Simulation summary

DFT-r2SCAN gives rhombohedral GaSb$_3$(PO$_4$)$_6$ in R3 an avg. on-site spring constant k of Ga of 293 N/m, an avg. on-site spring constant k of Sb of 638 N/m, an avg. on-site spring constant k of P of 1025 N/m and an avg. on-site spring constant k of O of 376 N/m.
DFT-r2SCAN predicts that 8H-SiC has an avg. on-site spring constant k of Si of 421 N/m and an avg. on-site spring constant k of C of 406 N/m.